First-principles data

cubic double perovskite TaAlSr₂O₆, Sn dopant on a Ta site, 1 of 4 replaced / WC / theoretical largest energy gap near the Fermi level: 3.736 eV / theoretical energy gap between occupied and unoccupied states: 0.000 eV